Computed values

r²SCAN+rVV10 run on SiO2(101) (α-cristobalite, 4.9 single silanols/nm²), band of the antisymmetric Si-C stretch of CH3 bonded to Si (mixed with the motion of the slab's own bonds; rock of CH3 bonded to Si; 2 modes per cell) at the reacting site before the step O-SiMe3* + HfCl4 → O-HfCl3* + SiMe3Cl (earlier: SiMe3(NMe2) binds at O-H and loses NMe2 as HNMe2), 1.6 nm² cell (remark: such values missed their lab check in r2SCAN+rVV10; less sure, as it couples to atoms that were held) finished: lowest harmonic normal-mode frequency within the band = 688 cm-1, ν̃_harm of the band's highest-wavenumber component = 692 cm-1
r²SCAN+rVV10 run on H-terminated Si(110) (apart from the reaction site), band of the bend of SiH bonded to three Si (2 modes per cell) beside the reacting site before the step SbH3(g) → SbH2* + H* (at two bonded surface atoms (bare Si and bare Si)), 1.3 nm² cell finished: lowest harmonic normal-mode frequency within the band = 615 cm-1, ν̃_harm of the band's highest-wavenumber component = 631 cm-1
r²SCAN+rVV10 run on β-Si3N4(0001) with 6.0 OH/nm² and 6.0 NH/nm², band of the antisymmetric Hf-Cl stretch of Cl bonded to Hf (2 modes per cell) at the reacting site after the step O-H* + HfCl4 → O-HfCl3* + HCl, 1.5 nm² cell (remark: such values missed their lab check in r2SCAN+rVV10; the product may have lower forms; less sure, as it couples to atoms that were held) finished: lowest harmonic normal-mode frequency within the band = 391 cm-1, ν̃_harm of the band's highest-wavenumber component = 398 cm-1
r²SCAN+rVV10 run on AlN(10-10) fully covered with Al–NH2 and N–H groups (one adsorbate per top-layer Al or N), band of the wag of NH2 bonded to Al (mixed with the rock of NH2 bonded to Al; the higher in wavenumber of 2 such; 3 modes per cell) at the reacting site after the step N-H* + MoO2Cl2 → N-MoO2Cl* + HCl, 0.9 nm² cell (remark: the product may have lower forms) finished: lowest harmonic normal-mode frequency within the band = 648 cm-1, ν̃_harm of the band's highest-wavenumber component = 681 cm-1